{"compound": "Co(tmeda)(C2H5)Cl adsorbed on Co(0001)", "system": "tmeda: tetramethylethylenediamine", "method": "rev-vdW-DF2", "remark": "some starts fell apart, so it may be short-lived", "shortest bond from adsorbate Co to surface Co [Å]": 2.28, "shortest bond from adsorbate C to surface Co [Å]": 2.14, "shortest bond from adsorbate H to surface Co [Å]": 1.76, "shortest bond from adsorbate Cl to surface Co [Å]": 2.35, "Co-C bond length within the adsorbate [Å]": 2.00, "C-H bond length within the adsorbate [Å]": 1.17}
{"compound": "Co(PF3)2 adsorbed on CoAl(110) exposing both Al and Co atoms", "method": "rev-vdW-DF2", "shortest bond from adsorbate Co to surface Co [Å]": 2.32, "shortest bond from adsorbate Co to surface Al [Å]": 2.56, "Co-P bond length within the adsorbate [Å]": 2.06, "longest F-P bond length within the adsorbate [Å]": 1.59}